First-principles data

At the DFT (r2SCAN) level, Ga4V2O9 [P-3c1] shows a formation energy of -2.23 eV/atom. At the DFT (r2SCAN) level, Na4GaAl2Ge3O12Br [Cc] shows a formation energy of -2.26 eV/atom. According to Boltzmann equation in r²SCAN, MnGe2Se4 [Pnma] (temperature: 300) has a mean width of the phonons, as a share of their frequency, at 300 K by the Boltzmann equation in r2SCAN of 5.52 % and a share of the lattice thermal conductivity that is tunnelling between modes at 300 K by the Boltzmann equation in r2SCAN of 35.31 %. According to time-dependent r²SCAN, ZrMoMn [Cmcm] has a main peak of electron energy loss by TDDFT of 20.2 eV. According to DFT (r2SCAN), MgGa2N2 [R-3m] has a volume of 11.6 Å³/atom. According to a calculation of effective masses (r²SCAN on HSE06's structure, without spin-orbit coupling), CdZn3O4 [P3m1] has a density-of-states mass of the electrons of 0.15 mₑ, a density-of-states mass of the holes of 4.10 mₑ, a mean hole mass of 2.54 mₑ, an electrons' least distance to the next band, among the states near their edge of 2.32 eV, an electron mass in the lightest direction of 0.16 mₑ and an electron mass in the heaviest direction of 0.17 mₑ. According to DFT (r2SCAN), La3AlC3 [Pnma] (remark: only rough, in a semimetal) has a ratio of the second-greatest to the greatest of the three principal plasma energies of 0.80. According to Meep, on r²SCAN, A15 V3Pt has a contrast of the mask's dense lines of 92.4 % and a mask's difference in best focus between two pitches of 10.0 nm. At the Boltzmann equation in r²SCAN, with O's mass set to 79 level, forsterite (magnesium orthosilicate) (temperature: 300, mass of: O, mass: 79.0) shows a mean lattice thermal conductivity at 300 K by the Boltzmann equation in r2SCAN, with one element's mass changed of 6.61 W/(m K), a lattice thermal conductivity in its best direction at 300 K by the Boltzmann equation in r2SCAN, with one element's mass changed of 8.93 W/(m K), a lattice thermal conductivity in its worst direction at 300 K by the Boltzmann equation in r2SCAN, with one element's mass changed of 4.11 W/(m K), a ratio of the best direction's lattice thermal conductivity to the worst's at 300 K by the Boltzmann equation in r2SCAN, with one element's mass changed of 2.17, a mean lattice thermal conductivity with one isotope of each element at 300 K by the Boltzmann equation in r2SCAN, with one element's mass changed of 6.70 W/(m K) and a mean width of the phonons, as a share of their frequency, at 300 K by the Boltzmann equation in r2SCAN, with one element's mass changed of 1.83 %. According to r²SCAN+U, double perovskite Ba2MnMoO6 [Fm-3m] has a free path beyond which half of the heat is carried at 300 K by the Boltzmann equation in r2SCAN+U of 9.1 nm and a share of the heat-carrying phonons' scattering that is by four-phonon collisions at 300 K by the Boltzmann equation in r2SCAN+U of 13.6 %. According to r²SCAN+rVV10, Mg4ZnTe5 [R3m] has a volume of 32.3 Å³/atom. According to PBE0, BaBi2O6 [P-31m] (remark: without LO-TO splitting) has a highest zone-center phonon frequency of 599 cm-1.